First-principles data

Y2Rh3CuSi4 (space group P-4m2); r2SCAN meta-GGA; interband ε2 (0.5 eV): 99; interband ε2 (0.75 eV): 63; interband ε2 (1 eV): 37; interband ε2 (1.25 eV): 23; interband ε2 (1.5 eV): 17; interband ε2 (2 eV): 9.9
Lu3Ru2Ge3 (space group Cmcm); r2SCAN meta-GGA; interband ε2 (3 eV): 14; interband ε2 (5 eV): 8.1
LaBi2Sb2 (space group Cmcm); r2SCAN+rVV10; interband ε2 (0.5 eV): 78; interband ε2 (0.75 eV): 54; interband ε2 (1 eV): 37; interband ε2 (1.25 eV): 31; interband ε2 (1.5 eV): 32; interband ε2 (2 eV): 24
Sc2Ir3In (space group P-3m1); r2SCAN meta-GGA; interband ε2 (0.5 eV): 84; interband ε2 (0.75 eV): 70; interband ε2 (1 eV): 59; interband ε2 (1.25 eV): 45; interband ε2 (1.5 eV): 34; interband ε2 (2 eV): 17